Mg<sub>5</sub>C (R-3m) | rVV10 | softest optical mode frequency at q = 0 (negative if unstable): 69.61 1/cm
NaAlTe2 (C2) | PBEsol | softest optical mode frequency at q = 0 (negative if unstable): 36.84 1/cm | one-third of the trace of the high-frequency dielectric tensor: 3.559 | long-wavelength refractive index n<sub>∞</sub> averaged over polarisation directions: 1.887
Zn<sub>2</sub>Hg<sub>2</sub>MgSe<sub>5</sub> (I-4m2) | PET-MAD-S 1.6 (machine-learned potential) | softest optical mode frequency at q = 0 (negative if unstable): 16.38 1/cm
InTlS (Cmcm), -1.6% biaxial strain in the (001) plane | PBEsol | softest optical mode frequency at q = 0 (negative if unstable): 33.40 1/cm
Cs<sub>2</sub>TeCl<sub>4</sub>I<sub>2</sub> (I4/mmm), at 3 GPa | PBEsol | softest optical mode frequency at q = 0 (negative if unstable): 29.03 1/cm | one-third of the trace of the high-frequency dielectric tensor: 5.903 | long-wavelength refractive index n<sub>∞</sub> averaged over polarisation directions: 2.430
Sn<sub>2</sub>Zn<sub>2</sub>Cu<sub>4</sub>Se<sub>7</sub>S (P1), at 3 GPa | PBEsol | softest optical mode frequency at q = 0 (negative if unstable): 33.76 1/cm
Bi2Sb2SSeTe4 (No. 8), -1% strain applied along the [001] axis | r2SCAN+D3(BJ) | softest optical mode frequency at q = 0 (negative if unstable): 33.14 1/cm
KNCO (R3m) | r2SCAN | softest optical mode frequency at q = 0 (negative if unstable): 123.0 1/cm